Formula; Symmetry; Case; Theory; Average nearest-neighbor distance [Å]; Distance between the top and bottom atomic planes of the slab [Å]; Separation of the closest pair of atoms [Å]
cubic AlCu₂Ni(1 1 0) slab; F-43m, cubic; 8.1 Å thick film; PBEsol; 2.432; 6.294; 2.398